Q: What does DFT-r2SCAN give for Al2PAs in #115?
A: The length of lattice vector a is 3.944 Å, the unit-cell edge length c is 5.576 Å, the ρ is 3.061 g cm⁻³ and the mean nearest-neighbour distance is 2.402 Å.

Q: What does MEAM (force field) give for MnCo7 in #123?
A: The Hill-averaged shear modulus G_H is 60.16 GPa, the Hill-averaged Young's modulus is 163.5 GPa, the elastic constant C11 is 216.6 GPa, the elastic constant C12 is 181.0 GPa, the elastic constant C13 is 181.3 GPa and the elastic constant C33 is 216.8 GPa.